According to one-shot HSE06 on r²SCAN+rVV10 orbitals and geometries, a freestanding HfO2 thin film with (111) orientation and 5 cation layers derived from the R3 bulk structure (indexed on a 5.1 × 5.1 × 5.1 Å cell, with 1 × (OH⁻ added on the positive face and H⁺ added on the negative face) per 44 Å² cell, faces named by its polarization as cut) (remark: not checked against measurements; the film left that phase as it relaxed, and what it became depends on the search; rough, as the bare film leaves this phase) has an E_ads per charge pair put on the faces of the bare film by taking up H2O (negative if favourable) of -2.030 eV.